Calculated properties

compound & symmetry & system & method & result \\
\hline
Co4IrPt4(191) surface & #65 & - & r2SCAN meta-GGA & adsorption energy of O by r2SCAN 0.00 eV \\
Pd6SnSi2(11-21) surface & #174 & - & r2SCAN meta-GGA & adsorption energy of O by r2SCAN 0.17 eV; adsorption energy of CO by r2SCAN -1.40 eV; adsorption energy of O less that of CO by r2SCAN 1.56 eV \\
Ni2Cu5Sn4Sb4(0001) surface & #164 & slab: large & r2SCAN meta-GGA & adsorption energy of O by r2SCAN 1.19 eV \\
Co5Pt4(109) surface & #139 & - & r2SCAN meta-GGA & adsorption energy of O by r2SCAN -0.44 eV \\
Co4IrPd4 & P63/mmc & (0001) surface & r2SCAN meta-GGA & adsorption energy of O by r2SCAN 1.89 eV \\
TiW2Au(001) surface & #129 & - & r2SCAN meta-GGA & adsorption energy of O by r2SCAN 0.12 eV; adsorption energy of OH by r2SCAN -0.11 eV; adsorption energy of O less that of OH by r2SCAN 0.23 eV \\
WMoNi2P4(10-14) surface & #187 & - & r2SCAN meta-GGA & adsorption energy of O by r2SCAN -0.79 eV; adsorption energy of C by r2SCAN 1.77 eV; adsorption energy of C less that of O by r2SCAN 2.56 eV \\
NaSc2Ti4Nb4N11(0001) surface & #164 & - & r2SCAN meta-GGA & adsorption energy of O by r2SCAN 0.45 eV \\
NiCo2AsTe2(001) surface & #63 & slab: large & r2SCAN meta-GGA & adsorption energy of O by r2SCAN 1.56 eV; adsorption energy of OH by r2SCAN 1.06 eV; adsorption energy of O less that of OH by r2SCAN 0.51 eV \\
Co3Rh2Pd4(001) surface & #12 & slab: large & r2SCAN meta-GGA & adsorption energy of O by r2SCAN 1.56 eV \\
YPd4AgHg(010) surface & #65 & slab: large & r2SCAN meta-GGA & adsorption energy of O by r2SCAN 2.36 eV \\
TaCo8(0001) surface & #162 & slab: large & r2SCAN meta-GGA & adsorption energy of O by r2SCAN -1.43 eV \\
Co4AlGe3 & R3 & (2-1-13) surface & r2SCAN meta-GGA & adsorption energy of O by r2SCAN -0.66 eV \\